Simulation summary

## Si (silicon) (space group No. 227), tin on the silicon site at the undissociated screw dislocation, Burgers vector 1/2⟨110⟩, line along ⟨110⟩, core structure: glide set, reconstructed with a double period, one defect per 15.4 Å of line
r2SCAN results
nearest-neighbor distance of Sn at the dislocation core, charge state 0: 2.54 Å
Löwdin atomic charge of Sn at the dislocation core (defect charge state 0): 0.16 e
separation between the most favourable binding site and the centre of the dislocation core in charge state 0: 2.8 Å
percentage excess in Voronoi volume, in the pristine core, at its preferred site in charge state 0: 4.8 %